Al<sub>2</sub>In<sub>4</sub>N<sub>4</sub>PSb (Cm); BEEF-vdW; atomic volume: 18 Å^3/atom
H3CdSI3 (P1), sheet, 4 layers; GAM (remark: doubtful); ionization potential (IP): 4.4 eV